DFT results

Calculations on Mg at the Si position next to a Li interstitial defect (Mg(Si)–Liᵢ) in low quartz (O₂Si) (charge 0, spin 1/2, about C1 symmetry, nucleus: Si with 4 O at 1.60 to 1.63 Å, 3.32 Å from the atom with the most spin) with DD-PBE0 on HSE06 geometries yield a spin density integrated over the atom's Voronoi cell of 0.000 electrons.